When NaF2H (P63/mmc) is calculated with HSE06, the calculated bandgap energy is 9.23 eV.
When ordered In0.4Ga0.6As0.8Sb0.2 (R3m) (+2% biaxial strain in the (0001) plane, other dimensions held) is calculated with PBEsol, the elastic strain energy is 8.391 meV/atom and the direction-averaged in-plane stress σip (positive for tension) is 2.466 GPa.